Computed values

cubic yttrium(III) oxide, F replacing O complexed with Si replacing Y, charge +2, C1 symmetry, local vibrational mode: the 2nd highest of 4 / r²SCAN (remark: its lab check passed, but had no case like this) / harmonic vibrational frequency shift on substituting ³⁰Si for the defect's ²⁸Si: -11.8 cm⁻¹
gallium(III) nitride, Cd replacing Ga complexed with interstitial F, charge -1, C1 but nearly Cs symmetry, local vibrational mode: the 6th highest of 8, in a phonon gap / r²SCAN (remark: its lab check passed, but had no case like this) / ν_harm(¹⁵N) − ν_harm(¹⁴N) for substitution of one N at a distance of 2.27 Å from the defect F: -3.2 cm⁻¹
tungstenite (tungsten disulphide) in P63/mmc, Ta replacing W complexed with interstitial H, 2H polytype, at the measured lattice, charge 0, C2v symmetry, local vibrational mode: the 2nd highest of 4 / r²SCAN / H→D isotope shift of the defect's harmonic vibrational frequency: -465.7 cm⁻¹ / H/D wavenumber ratio in the harmonic approximation on deuteration of the defect: 1.411
aluminium arsenide, C replacing As complexed with O replacing As, charge 0, Cs symmetry, local vibrational mode: the 4th highest of 12 found about its light atoms / r²SCAN (remark: further local modes may be missing) / isotopic shift in harmonic frequency when the defect's ¹⁶O is replaced by ¹⁸O: -19.2 cm⁻¹
argutite (germanium oxide), N replacing O complexed with interstitial H, charge +1, Cs symmetry, local vibrational mode: the 2nd highest of 3, a bend or wag of H across its bond to O / r²SCAN / H→D isotope shift of the defect's harmonic vibrational frequency: -349.7 cm⁻¹ / H/D wavenumber ratio in the harmonic approximation on deuteration of the defect: 1.376 / harmonic wavenumber shift Δν for ¹⁸O-for-¹⁶O substitution at one oxygen atom 0.99 Å from the defect's hydrogen: -1.6 cm⁻¹
indium(III) phosphide, Be replacing In complexed with N replacing P, charge +2, Cs symmetry, local vibrational mode: the 7th highest of 9 found about its light atoms, in a phonon gap / r²SCAN (remark: its lab check passed, but had no case like this) / ν_harm(¹⁵N) − ν_harm(¹⁴N) for isotopic substitution of the defect N: -1.1 cm⁻¹
monoclinic zirconium oxide, Ca replacing Zr complexed with Si replacing Zr, charge -2, C1 symmetry, local vibrational mode: the highest of 3, mainly a stretch of O-Si / r²SCAN (remark: its lab check passed, but had no case like this) / harmonic vibrational frequency shift on substituting ³⁰Si for the defect's ²⁸Si: -6.0 cm⁻¹ / harmonic wavenumber shift Δν for ¹⁸O-for-¹⁶O substitution at one oxygen atom 1.62 Å from the defect's silicon: -39.9 cm⁻¹
monoclinic hafnium dioxide, La replacing Hf complexed with interstitial H, charge 0, C1 symmetry, local vibrational mode: the 2nd highest of 2, a bend or wag of H across its bond to O / r²SCAN / harmonic wavenumber shift Δν for ¹⁸O-for-¹⁶O substitution at one oxygen atom 0.98 Å from the defect's hydrogen: -3.2 cm⁻¹